{"formula": "Bi₂MgEu", "sg": "Fmmm, no. 69", "xc": "PBEsol", "density of electronic states g(E) within roughly 0.4 eV on either side of the Fermi level [states/eV per atom]": 1.828, "DOS spin polarization near E_F [%]": 90.89, "largest single-site spin moment (m_max) [μB]": 6.823}
{"formula": "AlGaPdLa", "sg": "R3m, no. 160", "case": "Tl(Ga) center, site fraction 1/8", "xc": "r²SCAN+SOC", "density of electronic states g(E) within roughly 0.4 eV on either side of the Fermi level [states/eV per atom]": 0.639}
{"formula": "Al₁₆Ir₇Ti₆", "sg": "Fm3̄m, no. 225", "case": "vanadium dopant on a Ti site, site fraction 1/6", "xc": "mBEEF", "remark": "doubtful: the cell isn't fully relaxed", "density of electronic states g(E) within roughly 0.4 eV on either side of the Fermi level [states/eV per atom]": 0.419}
{"formula": "Zn₃Ti₃N", "sg": "Fd3̄m, no. 227", "case": "P(N) center, site fraction 1/4", "xc": "r2SCAN", "density of electronic states g(E) within roughly 0.4 eV on either side of the Fermi level [states/eV per atom]": 0.674}
{"formula": "YNi3", "sg": "C2/m", "case": "Lu substituting for Y (16-fold site), 1 in 9", "xc": "HSE06", "density of electronic states g(E) within roughly 0.4 eV on either side of the Fermi level [states/eV per atom]": 0.307, "DOS spin polarization near E_F [%]": 17.18, "net spin magnetisation per cell [μB]": 11.8, "largest single-site spin moment (m_max) [μB]": 0.759}
{"formula": "Ni₇PdGe₄", "sg": "Pm, no. 6", "xc": "r²SCAN+rVV10", "density of electronic states g(E) within roughly 0.4 eV on either side of the Fermi level [states/eV per atom]": 0.433}
{"formula": "Cr₃V", "sg": "P4/mmm, no. 123", "case": "Mn(V) center, site fraction 1/8", "xc": "PBEsol", "density of electronic states g(E) within roughly 0.4 eV on either side of the Fermi level [states/eV per atom]": 0.635}
{"formula": "SnCoFe₂", "sg": "F4̄3m, no. 216", "case": "neutral Sn(Co) center, supercell size: 32 atoms", "xc": "PBEsol", "density of electronic states g(E) within roughly 0.4 eV on either side of the Fermi level [states/eV per atom]": 0.712, "DOS spin polarization near E_F [%]": -27.02, "net spin magnetisation per cell [μB]": 41.62, "largest single-site spin moment (m_max) [μB]": 2.744}
{"formula": "ReKBr₆", "sg": "R3̄, no. 148", "case": "Ru(Re) center, site fraction 1/4", "xc": "SCAN+rVV10", "remark": "doubtful", "density of electronic states g(E) within roughly 0.4 eV on either side of the Fermi level [states/eV per atom]": 0.396, "net spin magnetisation per cell [μB]": 8.962, "largest single-site spin moment (m_max) [μB]": 1.938}
{"formula": "HfTa3C2", "sg": "P-3m1", "case": "Nb substituting for Hf, 1 in 6", "xc": "r2SCAN", "density of electronic states g(E) within roughly 0.4 eV on either side of the Fermi level [states/eV per atom]": 0.432}
{"formula": "Ti₄MgS₈", "sg": "R3̄m, no. 166", "case": "Cl(S) center (3-fold site), site fraction 1/32", "xc": "GFN1-xTB (tight binding)", "remark": "doubtful: it relaxed to a cell whose proportions differ from the given one's by over 8%", "density of electronic states g(E) within roughly 0.4 eV on either side of the Fermi level [states/eV per atom]": 1.933}
{"formula": "AgY₅Mg₄", "sg": "P4/mmm, no. 123", "case": "Hf(Y) center (site 3 of 3), site fraction 1/20", "xc": "HISS", "density of electronic states g(E) within roughly 0.4 eV on either side of the Fermi level [states/eV per atom]": 0.712}
{"formula": "TiHf₂C₃", "sg": "P3̄m1, no. 164", "case": "neutral V(Hf) center (site 2 of 2), supercell size: 48 atoms", "xc": "BEEF-vdW", "density of electronic states g(E) within roughly 0.4 eV on either side of the Fermi level [states/eV per atom]": 0.262}
{"formula": "Au₆BaSi₈", "sg": "R3̄, no. 148", "case": "neutral Neᵢ center, supercell size: 30 atoms", "xc": "r2SCAN", "density of electronic states g(E) within roughly 0.4 eV on either side of the Fermi level [states/eV per atom]": 0.316}
{"formula": "PdSr₂", "sg": "Pnma, no. 62", "case": "(001) surface, film thickness 14.5 Å", "xc": "r²SCAN+SOC", "density of electronic states g(E) within roughly 0.4 eV on either side of the Fermi level [states/eV per atom]": 0.565}
{"formula": "Ge₃Sb₂Se₃Te₃", "sg": "Cm, no. 8", "xc": "r²SCAN+rVV10", "density of electronic states g(E) within roughly 0.4 eV on either side of the Fermi level [states/eV per atom]": 0.223}
{"formula": "Zn₈CuHf₃", "sg": "Cm, no. 8", "case": "neutral V(Zn) center (site 1 of 4), supercell size: 36 atoms", "xc": "AM05", "density of electronic states g(E) within roughly 0.4 eV on either side of the Fermi level [states/eV per atom]": 0.602}
{"formula": "Ag₃Sr₂BaO₆", "sg": "C2/m, no. 12", "xc": "HSE06", "density of electronic states g(E) within roughly 0.4 eV on either side of the Fermi level [states/eV per atom]": 0.130, "Hill shear modulus [GPa]": 49.41, "Young's modulus E in the Hill approximation [GPa]": 126.8, "excess enthalpy over a mechanical mixture of P4/mmm SrAgO₂ and P4/mmm BaAgO₂ [meV per atom]": 6.702, "ν_H": 0.283, "v_L (polycrystal) [km s⁻¹]": 4.995}
{"formula": "ordered Ta₀.₈₇₅Nb₀.₁₂₅C", "sg": "P2/m, no. 10", "xc": "r²SCAN+SOC", "density of electronic states g(E) within roughly 0.4 eV on either side of the Fermi level [states/eV per atom]": 0.307}
{"formula": "SnNbTi₂", "sg": "Fm3̄m, no. 225", "case": "neutral V(Nb) center, supercell size: 32 atoms", "xc": "r2SCAN", "density of electronic states g(E) within roughly 0.4 eV on either side of the Fermi level [states/eV per atom]": 0.739}
{"formula": "InZn₂Y₂", "sg": "P4/mbm, no. 127", "case": "neutral Zn(In) center, supercell size: 30 atoms", "xc": "HSE06", "density of electronic states g(E) within roughly 0.4 eV on either side of the Fermi level [states/eV per atom]": 0.558}
{"formula": "Sn₂MoNbS₈", "sg": "Pmm2, no. 25", "case": "Sb(Sn) center (site 2 of 2), site fraction 1/4", "xc": "HISS+SOC", "density of electronic states g(E) within roughly 0.4 eV on either side of the Fermi level [states/eV per atom]": 0.212}
{"formula": "SnRh₂Ti", "sg": "I4/mmm, no. 139", "case": "neutral Sn(Ti) center, supercell size: 32 atoms", "xc": "r2SCAN", "remark": "doubtful: the average over energy may be far from the value at the Fermi level itself, and can even change the other way", "density of electronic states g(E) within roughly 0.4 eV on either side of the Fermi level [states/eV per atom]": 0.536}
{"formula": "Ti4MoAl3", "sg": "Cm", "xc": "HSE06", "density of electronic states g(E) within roughly 0.4 eV on either side of the Fermi level [states/eV per atom]": 0.558}
{"formula": "Ti3Pt2Ga", "sg": "P4/mmm", "xc": "vdW-DF2", "density of electronic states g(E) within roughly 0.4 eV on either side of the Fermi level [states/eV per atom]": 0.965}
{"formula": "MoHfBa₂O₆", "sg": "Fm3̄m, no. 225", "case": "Cs(Ba) center, site fraction 1/8", "xc": "mBEEF", "density of electronic states g(E) within roughly 0.4 eV on either side of the Fermi level [states/eV per atom]": 0.271, "DOS spin polarization near E_F [%]": 98.70, "net spin magnetisation per cell [μB]": 6.999, "largest single-site spin moment (m_max) [μB]": 1.468}
{"formula": "BiPdS", "sg": "P2₁3, no. 198", "case": "neutral V(Pd) center, supercell size: 24 atoms", "xc": "rMS-RPBEl", "density of electronic states g(E) within roughly 0.4 eV on either side of the Fermi level [states/eV per atom]": 0.348}
{"formula": "La2RhAu3Zn4", "sg": "P-4m2", "xc": "r²SCAN+SOC", "density of electronic states g(E) within roughly 0.4 eV on either side of the Fermi level [states/eV per atom]": 0.563}
{"formula": "AgPt₄La", "sg": "F4̄3m, no. 216", "case": "Pd(Pt) center, site fraction 1/16", "xc": "r²SCAN+rVV10", "density of electronic states g(E) within roughly 0.4 eV on either side of the Fermi level [states/eV per atom]": 0.555}
{"formula": "Al₅CuHf", "sg": "P4/mmm, no. 123", "case": "Mn(Cu) center, site fraction 1/4", "xc": "r²SCAN+rVV10", "density of electronic states g(E) within roughly 0.4 eV on either side of the Fermi level [states/eV per atom]": 0.331}
{"formula": "fluorite-type PtSn2", "sg": "Fm-3m", "xc": "vdW-DF-C09", "density of electronic states g(E) within roughly 0.4 eV on either side of the Fermi level [states/eV per atom]": 0.360}
{"formula": "VNbTi", "sg": "P4/nmm, no. 129", "xc": "PBEsol", "density of electronic states g(E) within roughly 0.4 eV on either side of the Fermi level [states/eV per atom]": 1.436}